Computed values

[DFT (r2SCAN)] Pd at the Σ3 (111)[1-10] symmetric tilt grain boundary in fcc Cu, most stable site, one solute atom per 0.66 nm²: r_min(Pd–Cu) measured from the solute = 2.57 Å, Bader charge of the Pd solute = -0.41 e, Pd solute Voronoi volume = 12.0 Å^3